{"formula": "V4O5", "sg": "I4/m", "xc": "r²SCAN+U", "magnetic moment per atom [μ_B/atom]": 0.00}
{"formula": "SrNi4Si", "sg": "C2/m", "xc": "r2SCAN meta-GGA", "magnetic moment per atom [μ_B/atom]": 0.00}
{"formula": "MgZr2SnO6", "sg": "Ibca", "xc": "r²SCAN+rVV10", "atomic volume [Å^3/atom]": 13.5}
{"formula": "Mn2VWO6", "sg": "P1", "xc": "r²SCAN+U", "atomic volume [Å^3/atom]": 11.0}
{"formula": "TiNb5Mn9Sn4Ge", "sg": "I-4", "case": "double counting: fixed, bands: r2scan, kelvin: 600", "xc": "r²SCAN+DMFT at 600 K with a fixed double counting, paramagnetic", "energy gap from paramagnetic DMFT [eV]": 0.0, "largest PM-state long-lived site magnetic moment along one axis calculated with DMFT [Bohr magnetons]": 1.00, "max. local √⟨m_z²⟩ (DMFT) [Bohr magnetons]": 2.27}
{"formula": "BaPoO3", "sg": "R3c", "xc": "derived from AFQMC on cohesion (with the RPA's size correction)", "electron correlation contribution to the cohesive energy [eV per atom]": 2.44}
{"formula": "Na3CaW4N8", "sg": "R3m", "xc": "r2SCAN meta-GGA", "remark": "the magnetic order is undecided", "magnetic moment per atom [μ_B/atom]": 0.06}
{"formula": "MoIrAl3", "sg": "Fm-3m", "xc": "r2SCAN meta-GGA", "atomic volume [Å^3/atom]": 14.8}